{"compound": "C₄Nb₃Zr", "space_group": "#65", "system": "(021)-oriented surface", "method": "DFT (r2SCAN)", "surface energy [J/m2]": 1.6}
{"compound": "tantalum(IV) oxide", "space_group": "#14", "system": "(011)-oriented surface", "method": "DFT (r2SCAN)", "surface energy [J/m2]": 1.3}
{"compound": "Be₃Ta", "space_group": "#166", "system": "(01-12)-oriented surface", "method": "DFT (LDA)", "surface energy [J/m2]": 3.1}
{"compound": "AlCoFe₃", "space_group": "#166", "system": "(11-23)-oriented surface", "method": "DFT (r2SCAN)", "surface energy [J/m2]": 2.5}
{"compound": "B₂GdIr₃", "space_group": "#191", "system": "(30-31)-oriented surface", "method": "DFT (r2SCAN)", "surface energy [J/m2]": 2.1}
{"compound": "As₄BeSi₂Zn", "space_group": "#82", "system": "(102)-oriented surface", "method": "r2SCAN+rVV10", "surface energy [J/m2]": 1.1}
{"compound": "NTiZr₂", "space_group": "#71", "system": "(103)-oriented surface", "method": "DFT (r2SCAN)", "surface energy [J/m2]": 1.8}
{"compound": "KZnAs", "space_group": "P63/mmc", "system": "(0001) surface", "method": "r2SCAN+rVV10", "surface energy [J/m2]": 0.6}
{"compound": "Cu2AlBSe4", "space_group": "I-4", "system": "(101) surface", "method": "DFT (r2SCAN)", "surface energy [J/m2]": 0.4}
{"compound": "MnPd₅Si", "space_group": "#123", "system": "(001)-oriented surface", "method": "DFT (r2SCAN)", "surface energy [J/m2]": 1.6}
{"compound": "BaN₂V", "space_group": "#64", "system": "(010)-oriented surface", "method": "r2SCAN+rVV10", "surface energy [J/m2]": 0.7}
{"compound": "Rh₄Sn₄Sr₃", "space_group": "#217", "system": "(411)-oriented surface", "method": "DFT (r2SCAN)", "surface energy [J/m2]": 1.1}
{"compound": "AgZn2InO4", "space_group": "I-42m", "system": "(213) surface", "method": "DFT (r2SCAN)", "surface energy [J/m2]": 1.0}
{"compound": "orthorhombic ZnSnN2", "space_group": "Pna21", "system": "(210) surface", "method": "r2SCAN+rVV10", "remark": "may be polar", "surface energy [J/m2]": 1.9}
{"compound": "Ag2CdSiTe4", "space_group": "I-42m", "system": "(001) surface", "method": "DFT (r2SCAN)", "remark": "may be polar", "surface energy [J/m2]": 0.7}
{"compound": "Ba₄O₁₆Sn₁₁Sr", "space_group": "#6", "system": "(001)-oriented surface", "method": "DFT (r2SCAN)", "surface energy [J/m2]": 0.4}